Calculated properties

Within r2SCAN ΔSCF, an O atom (neighbours In at 2.11 Å (which has 5 O), In at 2.14 Å (5 O), In at 2.20 Å (5 O); 3.22 Å from the defect) at an O vacancy (charge +2; the missing O was bonded to 3 In; nearest metals In at 2.3 Å, In at 2.5 Å, In at 3.0 Å, In at 3.6 Å and In at 3.7 Å) in amorphous In-Zn oxide (In:Zn = 5:1) (remark: not checked against measurements; a learned potential made the glass; includes a lasting rearrangement of the glass; without the cell's charged background, about 0.2 eV higher per unit of positive charge) is found to have an O 1s BE shift vs. mean O BE of the defect-free film of -0.10 eV. Within PBEsol ΔSCF on r2SCAN+rVV10 geometries, a surface O atom (bonded to Si, and to W of the adsorbate; 0.5 Å below the adsorbate-free surface's top heavy atom; one of 2 alike) beside the adsorbed product of the step O-H* + O-WCl5* → (O)2WCl4* + HCl (earlier: WCl6 binds at O-H and loses Cl as HCl) on non-crystalline SiO2 carrying 4.1 OH per nm² of surface (adsorbed at a surface density of 0.69 × 10¹⁴ per cm²) (remark: its lab check passed, but had no case like this; one small patch, and a learned potential made the glass; the surface is metastable, as it has a lower form; the product may have lower forms) is found to have an O 1s core ionization energy (relative to the vacuum level of the surface with no adsorbate, calibrated using one experimental peak) of 537.68 eV and an O 1s chemical shift referenced to the substrate's own O 1s line of -0.49 eV.